Calculated properties

Sr-ended SrZrO3(010) with a Mo(110) overlayer by r²SCAN+rVV10 => spacing 2.43 Å
NaTaO3(010) with a Ni(111) overlayer by r²SCAN+rVV10 => spacing 2.17 Å
diamond-structured C(111) with a CuZn(110) overlayer by r²SCAN+rVV10 => spacing 2.02 Å
Sn-ended CaSnO3(010) with a Bi(0001) overlayer by r²SCAN+rVV10 => spacing 2.30 Å